Calculated properties

Task: estimate the DFT-PBE result for hexagonal Ti₆AlSiC₄ (space group P-6m2) (under biaxial strain of +3% in the (0001) plane, other dimensions fixed).
Answer: mean in-plane stress (negative in compression) 11.53 GPa

Q: What does DFT-PBEsol give for Pb2SnTiO6 (space group P21/c) (+3% biaxial strain in the (001) plane, other dimensions held)?
A: The mean in-plane stress (negative in compression) is 10.36 GPa.

Task: estimate the rigid-ion Morse (force field) result for SnGe2O6 (space group C2) (-1% biaxial strain in the (010) plane).
Answer: mean in-plane stress (negative in compression) -0.361 GPa

Q: What does revPBE give for half-Heusler titanium cobalt antimonide (space group F-43m) (under biaxial strain of -3% in the (111) plane, other dimensions fixed) (remark: doubtful)?
A: The mean in-plane stress (negative in compression) is -10.87 GPa.

Q: What does DFT-PBE give for tetragonal Re₂MoO₉ (space group P4/mmm) ((001)-plane biaxial strain: -1.2%)?
A: The mean in-plane stress (negative in compression) is -8.231 GPa.

Q: What does DFT-PBE give for orthorhombic ordered CsAuBr₁.₅Cl₁.₅ (space group Fmm2) ((100)-plane biaxial strain: -3.6%)?
A: The mean in-plane stress (negative in compression) is -0.802 GPa.

Task: estimate the PBE+D3 result for orthorhombic In₃SbBi₂ (space group Pmm2) ((001)-plane biaxial strain: +1%).
Answer: mean in-plane stress (negative in compression) 0.577 GPa

Q: What does DFT-PBEsol give for CoPdCu (space group P-3m1) (+1.5% biaxial strain in the (0001) plane, other dimensions held) (remark: doubtful)?
A: The mean in-plane stress (negative in compression) is 6.287 GPa.

Task: estimate the DFT-r2SCAN result for tetragonal ordered Cs₀.₅Rb₀.₅SnBr₃ (space group P4/mmm) ((100)-plane biaxial strain: +2%).
Answer: mean in-plane stress (negative in compression) 0.985 GPa

Task: estimate the DFT-PBEsol result for monoclinic ordered Hf₀.₂₅Ti₀.₇₅O₂ (space group Cm) ((010)-plane biaxial strain: +2.4%).
Answer: mean in-plane stress (negative in compression) 7.208 GPa

Q: What does DFT-r2SCAN give for orthorhombic ordered Ge₀.₃₇₅Si₀.₆₂₅ (space group Pmm2) ((001)-plane biaxial strain: +3%)?
A: The mean in-plane stress (negative in compression) is 4.618 GPa.

Task: estimate the DFT-r2SCAN result for monoclinic ordered Ta₀.₇₅Nb₀.₂₅NO (space group Cm) ((100)-plane biaxial strain: -3%).
Answer: mean in-plane stress (negative in compression) -10.48 GPa

Q: What does DFT-PBE give for trigonal ZrWMo₂N₄ (space group P-3m1) (under biaxial strain of -1.5% in the (11-20) plane, other dimensions fixed)?
A: The mean in-plane stress (negative in compression) is -12.97 GPa.

Q: What does GFN1-xTB (tight binding) give for Ag3AuI4 (space group P3m1) (-1.5% biaxial strain in the (0001) plane) (remark: doubtful: it relaxed to a cell whose proportions differ from the given one's by over 8%)?
A: The mean in-plane stress (negative in compression) is -0.565 GPa.

Task: estimate the DFT-PBEsol result for Sr2HfTiO6 (space group I4/m) (+1.6% biaxial strain in the (110) plane).
Answer: mean in-plane stress (negative in compression) 5.845 GPa

Q: What does PBE+D3(BJ) give for trigonal ordered GaSe₀.₆₂₅S₀.₃₇₅ (space group P3m1) (under biaxial strain of -4.5% in the (0001) plane, other dimensions fixed)?
A: The mean in-plane stress (negative in compression) is -6.936 GPa.

Task: estimate the DFT-PBEsol result for orthorhombic La-123 (under biaxial strain of +3% in the (001) plane, other dimensions fixed).
Answer: mean in-plane stress (negative in compression) 8.430 GPa

Q: What does DFT-PBEsol give for CoNiB2 (space group Amm2) (+1.5% biaxial strain in the (001) plane) (remark: doubtful)?
A: The mean in-plane stress (negative in compression) is 7.127 GPa.

Q: What does DFT-PBEsol give for Hf3ZrO8 (space group P1) (+1.5% biaxial strain in the (001) plane)?
A: The mean in-plane stress (negative in compression) is 6.575 GPa.

Task: estimate the DFT-PBEsol result for Sn2Si3Ge5 (space group I-4m2) (-1.2% biaxial strain in the (001) plane).
Answer: mean in-plane stress (negative in compression) -1.485 GPa

Task: estimate the DFT-PBE result for tetragonal BaPd₂PAs (space group P4/mmm) ((001)-plane biaxial strain: +2%).
Answer: mean in-plane stress (negative in compression) 2.131 GPa

Q: What does DFT-r2SCAN give for monoclinic TaW₆ (space group C2/m) ((001)-plane biaxial strain: -2.4%)?
A: The mean in-plane stress (negative in compression) is -14.26 GPa.

Task: estimate the DFT (LDA) result for Sn2Ge2SeSTe2 (space group Pm) (+3% biaxial strain in the (001) plane, other dimensions held).
Answer: mean in-plane stress (negative in compression) 2.325 GPa

Task: estimate the DFT-PBE result for rhombohedral FeNi₂TeO₆ (space group R3) (under biaxial strain of +2% in the (0001) plane, other dimensions fixed) (remark: not the ground state).
Answer: mean in-plane stress (negative in compression) 7.248 GPa